Relaxed structures from a DFT study of Mg at the Σ9 (221)[1-10] symmetric tilt grain boundary in fcc Ir

They can include metastable forms and reference structures, such as a clean host or a free molecule. Learned potentials proposed many of the starting structures, and made any amorphous part.

A bicrystal and its third vector (Ir151Mg), relaxed in r2SCAN:
152
Lattice="5.4376 8.1564 0.0051 -5.4376 8.1564 0.0051 0 0.0155 24.9609" pbc="T T T"
Ir -3.397 6.17 0.542
Ir -0.682 6.17 0.542
Ir 2.04 6.169 0.546
Ir -0.681 14.326 0.546
Ir -4.76 8.351 1.171
Ir -2.039 8.354 1.178
Ir 0.681 8.351 1.166
Ir 3.398 8.352 1.166
Ir -0.679 2.529 1.715
Ir -3.397 10.687 1.722
Ir -0.681 10.687 1.717
Ir 2.038 10.685 1.72
Ir -2.039 4.749 2.397
Ir 0.679 4.75 2.398
Ir -2.039 12.908 2.405
Ir 0.68 12.906 2.398
Ir -3.408 7.009 3.057
Ir -0.671 7.009 3.057
Ir 2.039 7.016 3.054
Ir -0.68 15.173 3.054
Ir 0.679 1.139 3.675
Ir -2.039 9.293 3.668
Ir 0.68 9.295 3.675
Ir 3.398 9.292 3.675
Ir -0.679 3.393 4.303
Ir 2.04 3.395 4.307
Ir 2.038 11.549 4.308
Ir -0.681 11.552 4.307
Ir -2.039 5.662 4.971
Ir 0.672 5.664 4.962
Ir 3.398 5.654 4.971
Ir 0.687 13.82 4.962
Ir 2.037 7.949 5.605
Ir 4.76 7.949 5.6
Ir -3.396 7.951 5.598
Ir -0.683 7.951 5.598
Ir 0.696 2.041 6.25
Ir -2.039 10.199 6.229
Ir 0.664 10.197 6.25
Ir 3.398 10.19 6.24
Ir -0.676 4.278 6.87
Ir 2.029 4.291 6.874
Ir -0.67 12.447 6.874
Ir 2.036 12.434 6.875
Ir -2.039 6.571 7.499
Ir 0.688 6.551 7.496
Ir 3.398 6.553 7.499
Ir 0.671 14.707 7.496
Ir -3.4 8.833 8.168
Ir -0.678 8.833 8.163
Ir 2.032 8.832 8.172
Ir 4.764 8.832 8.172
Ir 0.657 2.93 8.81
Ir 0.703 11.086 8.81
Ir 3.398 11.092 8.805
Mg -2.039 11.073 8.878
Ir -3.404 5.218 9.412
Ir -0.674 5.218 9.412
Ir 2.033 5.221 9.423
Ir -0.674 13.377 9.423
Ir -4.754 7.488 10.069
Ir -2.039 7.496 10.062
Ir 0.675 7.488 10.074
Ir 3.398 7.48 10.061
Ir -0.682 1.54 10.769
Ir -3.407 9.663 10.8
Ir -0.672 9.663 10.795
Ir 2.041 9.697 10.774
Ir -2.039 3.888 11.293
Ir 0.694 3.882 11.297
Ir 0.665 12.039 11.297
Ir -2.039 12.074 11.367
Ir -3.4 6.066 11.927
Ir -0.678 6.066 11.927
Ir 2.035 6.081 11.933
Ir -0.676 14.238 11.933
Ir 0.678 2.023 13.038
Ir -2.039 10.17 13.022
Ir 0.682 10.18 13.038
Ir 3.398 10.175 13.033
Ir -3.399 7.986 13.634
Ir -0.679 7.986 13.634
Ir 2.039 7.991 13.642
Ir 4.758 7.991 13.637
Ir -2.039 5.657 14.196
Ir 0.678 5.657 14.205
Ir 3.398 5.66 14.2
Ir 0.681 13.813 14.205
Ir -0.678 3.436 14.882
Ir 2.039 3.437 14.889
Ir -0.679 11.593 14.89
Ir 2.038 11.593 14.887
Ir 0.681 1.168 15.538
Ir -2.039 9.325 15.529
Ir 0.679 9.325 15.538
Ir 3.398 9.326 15.539
Ir -3.398 7.05 16.15
Ir -0.681 7.05 16.149
Ir 2.039 7.05 16.155
Ir -0.68 15.207 16.155
Ir -2.039 4.793 16.784
Ir 0.679 4.795 16.791
Ir -2.039 12.951 16.791
Ir 0.68 12.951 16.791
Ir -0.68 2.524 17.45
Ir -3.398 10.68 17.46
Ir -0.68 10.68 17.455
Ir 2.039 10.681 17.455
Ir -4.757 8.392 18.091
Ir -2.039 8.392 18.084
Ir 0.679 8.392 18.086
Ir 3.398 8.392 18.086
Ir -3.399 6.148 18.715
Ir -0.679 6.148 18.715
Ir 2.039 6.149 18.721
Ir -0.68 14.305 18.721
Ir -2.039 3.905 19.351
Ir 0.68 3.904 19.356
Ir -2.039 12.06 19.356
Ir 0.68 12.061 19.356
Ir -0.68 1.616 19.98
Ir -3.398 9.773 19.99
Ir -0.68 9.773 19.985
Ir 2.039 9.772 19.985
Ir -4.758 7.505 20.648
Ir -2.039 7.506 20.646
Ir 3.398 7.504 20.647
Ir 0.68 7.505 20.653
Ir -3.399 5.249 21.281
Ir -0.679 5.249 21.281
Ir 2.039 5.248 21.286
Ir -0.68 13.405 21.286
Ir 0.679 2.971 21.902
Ir -2.039 11.127 21.902
Ir 0.68 11.127 21.902
Ir 3.398 11.128 21.902
Ir -3.397 8.863 22.561
Ir -0.681 8.863 22.556
Ir 2.039 8.863 22.555
Ir 4.757 8.863 22.555
Ir -2.039 6.641 23.235
Ir 0.679 6.642 23.241
Ir 3.398 6.643 23.236
Ir 0.68 14.798 23.241
Ir -0.679 4.307 23.787
Ir 2.038 4.305 23.793
Ir -0.679 12.461 23.793
Ir 2.038 12.463 23.792
Ir 0.679 2.122 24.412
Ir -2.039 10.28 24.413
Ir 0.68 10.279 24.412
Ir 3.398 10.282 24.413

A bicrystal and its third vector (Ir75Mg), relaxed in r2SCAN:
76
Lattice="5.4376 0 0 2.7188 8.1564 0.0107 0.0001 0.0328 24.9611" pbc="T T T"
Ir 4.756 6.175 0.547
Ir 7.481 6.175 0.546
Ir 0.681 0.209 1.19
Ir 3.399 0.194 1.161
Ir 2.041 2.533 1.723
Ir 4.759 2.533 1.723
Ir 3.399 4.758 2.395
Ir 6.118 4.756 2.406
Ir 4.754 7.015 3.06
Ir 7.482 7.015 3.06
Ir 0.681 1.139 3.679
Ir 3.399 1.145 3.678
Ir 2.043 3.397 4.31
Ir 4.756 3.397 4.31
Ir 6.118 5.647 4.971
Ir 3.399 5.678 4.96
Ir 4.762 7.949 5.606
Ir 7.474 7.949 5.606
Ir 0.68 2.036 6.235
Ir 3.399 2.047 6.266
Ir 2.045 4.29 6.879
Ir 4.753 4.289 6.879
Ir 6.118 6.521 7.493
Ir 3.399 6.564 7.503
Ir 2.05 0.662 8.165
Ir 4.749 0.662 8.165
Ir 3.4 2.926 8.82
Mg 6.119 2.91 8.865
Ir 2.053 5.226 9.422
Ir 4.745 5.226 9.422
Ir 3.4 7.514 10.08
Ir 6.118 7.48 10.062
Ir 2.046 1.505 10.806
Ir 4.754 1.505 10.806
Ir 3.399 3.885 11.279
Ir 6.118 3.928 11.352
Ir 2.049 6.083 11.936
Ir 4.75 6.083 11.936
Ir 0.681 2.042 13.026
Ir 3.4 2.055 13.043
Ir 4.763 8.015 13.634
Ir 7.476 8.015 13.634
Ir 3.4 5.69 14.213
Ir 6.119 5.688 14.21
Ir 2.042 3.466 14.893
Ir 4.759 3.466 14.893
Ir 0.682 1.195 15.528
Ir 3.401 1.197 15.54
Ir 4.76 7.08 16.159
Ir 7.479 7.08 16.159
Ir 3.401 4.826 16.792
Ir 6.12 4.822 16.791
Ir 2.041 2.553 17.457
Ir 4.76 2.553 17.457
Ir 0.682 0.268 18.084
Ir 3.401 0.267 18.089
Ir 4.759 6.181 18.723
Ir 7.48 6.181 18.723
Ir 3.401 3.935 19.357
Ir 6.12 3.937 19.357
Ir 2.041 1.651 19.986
Ir 4.76 1.651 19.986
Ir 3.401 7.54 20.658
Ir 6.12 7.541 20.656
Ir 2.041 5.285 21.285
Ir 4.76 5.285 21.285
Ir 3.401 3.008 21.906
Ir 6.119 3.008 21.904
Ir 2.041 0.746 22.558
Ir 4.76 0.746 22.558
Ir 3.4 6.675 23.235
Ir 6.119 6.678 23.243
Ir 2.04 4.344 23.795
Ir 4.761 4.344 23.795
Ir 3.4 2.165 24.416
Ir 6.119 2.16 24.417
